First-principles data

With PBE+D3(BJ), we obtain for NbWO4 in P-6m2 (+1.5% biaxial strain in the (0001) plane, other dimensions held) a mean nearest-neighbour distance of 2.073 Å, a shortest W–neighbor distance in the first coordination shell of 2.077 Å and a distance from W to its farthest first-shell neighbor of 2.077 Å.
With GGA-PBEsol, we obtain for ordered CdSe₀.₅Te₀.₅ in #160 (+3% biaxial strain in the (0001) plane, other dimensions held) a mean nearest-neighbour distance of 2.729 Å, a shortest Te–neighbor distance in the first coordination shell of 2.827 Å and a distance from Te to its farthest first-shell neighbor of 2.848 Å.
With GGA-PBE, we obtain for ordered Ga₀.₅Al₀.₅P in #160 (on the lattice of GaAlAs2) a mean nearest-neighbour distance of 2.483 Å and an avg. NN distance at the P site (4 neighbors) of 2.487 Å.
Calculations on HfVO4 in P-4m2 (on the lattice of HfSnO4) with GGA-PBE yield a mean nearest-neighbour distance of 2.001 Å and an avg. NN distance at the V site (4 neighbors) of 1.977 Å.